Computed values

## triclinic Mn1 Sb2 Se4 (P-1, no. 2), neutral Sb self-interstitial, vs. pure elements, 28 atoms/cell
rVV10 results
remark: not the ground state; doubtful: the cell, or its vacuum, may be too small for this result
energy of formation: 1.67 eV

## L11 PtCu, neutral N in an interstitial position, 32-site supercell, μ_Cu at the Cu-rich limit
PBEsol results
remark: doubtful: it includes the strain energy of another functional's geometry
energy of formation: 2.26 eV

## trigonal Hf1 N4 Nb1 Ti2 (P3m1, no. 156), neutral Hf vacancy, vs. pure elements, 32 atoms/cell
PET-OMat-S (machine-learned potential) results
energy of formation: 2.72 eV

## trigonal Al2 Ga1 In3 N6 (P3m1, no. 156), neutral N vacancy (site 2 of 6), vs. pure elements, 36 atoms/cell
PET-OMat-S (machine-learned potential) results
energy of formation: 3.06 eV